Computed values

| Compound | Case | Functional | Remark | log10 of the uptake rate ratio of Cu(111) to SiOCH at 250 °C | log10 of the uptake rate ratio of Cu(111) to SiOCH at 350 °C |
|---|---|---|---|---|---|
| bare Cu(111) versus methylated amorphous SiO2 (a model of SiOCH), with 2.8 Si-CH3 and 1.4 OH per nm² | initial uptake of RuO4 after the inhibitor 1,3-dimethylimidazol-2-ylidene (100 Pa; a full layer wherever it stays), at 10 Pa precursor | transition-state theory on optB88-vdW//r2SCAN+rVV10 (no better than guessing on published processes) | r2SCAN+rVV10 missed its lab check on sticking probabilities; first steps on ideal surfaces, not a film's selectivity; one patch of a glass that a learned potential made; the slab may have a lower form; this approach missed its lab check on selectivity; uptake on Cu(111) may be too high; uptake on SiOCH may be too low | 10.5 | 9.5 |